{"formula": "RbGaMo2O8", "sg": "P-3m1", "xc": "r²SCAN", "effective hole mass parallel to the ab plane [m0]": 2.8, "hole effective mass along c [m0]": 9.4}
{"formula": "C5H4ClN3O2", "sg": "Pnma", "xc": "r²SCAN+rVV10", "formation energy from the elements [eV per atom]": -0.14}